Calculated properties

CaCdGa3 (space group I-4m2) / PET-MAD-S 1.6 (machine-learned potential) (remark: without LO-TO splitting) / highest Γ-point phonon frequency: 246 cm^-1
ordered Sn₀.₃₇₅Ge₀.₆₂₅ (space group P4̄3m) / r²SCAN (remark: without LO-TO splitting) / highest Γ-point phonon frequency: 251 cm^-1
NaBaP (space group F4̄3m) / LDA (remark: without LO-TO splitting) / highest Γ-point phonon frequency: 202 cm^-1
Nb5Cu (space group P4/mmm) / BEEF-vdW (remark: without LO-TO splitting) / highest Γ-point phonon frequency: 222 cm^-1
Sr₂Au₂Bi (space group P4/mbm) / MACE-MPA-0 (machine-learned potential) (remark: without LO-TO splitting) / highest Γ-point phonon frequency: 117 cm^-1
PtPd₂Cu (space group P4/mmm) / PET-MAD-S 1.6 (machine-learned potential) (remark: without LO-TO splitting) / highest Γ-point phonon frequency: 227 cm^-1
HfSiSe (space group P4/nmm) / PET-OMAD-S (machine-learned potential) (remark: without LO-TO splitting) / highest Γ-point phonon frequency: 332 cm^-1
TaCoNi (space group Cmcm) / GGA-PBEsol (remark: without LO-TO splitting) / highest Γ-point phonon frequency: 334 cm^-1
MgBePb₂P₄ (space group I4̄) / GGA-PBEsol (remark: without LO-TO splitting) / highest Γ-point phonon frequency: 559 cm^-1
Mg₂Sc₂S₃Te₂ (space group P3̄m1) / BEEF-vdW (remark: without LO-TO splitting) / highest Γ-point phonon frequency: 454 cm^-1
Ag₂SiSe₃ (space group Cc) / PET-OMat-S+D3(BJ) (machine-learned potential) (remark: without LO-TO splitting) / highest Γ-point phonon frequency: 450 cm^-1
TiTa2Mo (space group Immm) / PET-OMat-S (machine-learned potential) (remark: without LO-TO splitting) / highest Γ-point phonon frequency: 208 cm^-1
NaMnAsO₄ (space group I4̄) / SevenNet-0 (machine-learned potential) (remark: without LO-TO splitting) / highest Γ-point phonon frequency: 773 cm^-1
Co₄AgAl₅ (space group P4/mmm) / PET-OMat-S (machine-learned potential) (remark: without LO-TO splitting) / highest Γ-point phonon frequency: 388 cm^-1
PtPd₂In (space group P4/mmm) / PET-OMat-S (machine-learned potential) (remark: without LO-TO splitting) / highest Γ-point phonon frequency: 185 cm^-1
NaBeSb (space group P4/nmm) / GGA-PBEsol (remark: without LO-TO splitting) / highest Γ-point phonon frequency: 468 cm^-1